Calculated properties

| Formula | Space group | Functional | Heat of formation [eV atom⁻¹] |
|---|---|---|---|
| Hf6 Sn2 Zn1 | P-62m | DFT (r2SCAN) | -0.33 |
| Ag1 Cu4 Pt3 | Pmm2 | hybrid DFT (HSE06) | -0.12 |